First-principles data

At the DFT (r2SCAN) level, Ga3CuGd in I4mm shows an elastic shear modulus of 43.6 GPa, a modulus of elasticity of 113 GPa, a lateral contraction ratio ν of 0.30, a D_calc of 8.03 g/cm3, an inverse volume compressibility of 92.6 GPa and an A^U of 1.0.

At the DFT (r2SCAN) level, Ca2Rh12Ge7 in P-6 shows an elastic shear modulus of 65.6 GPa, a modulus of elasticity of 175 GPa, a lateral contraction ratio ν of 0.33, a D_calc of 9.24 g/cm3, an inverse volume compressibility of 176 GPa and an A^U of 0.32.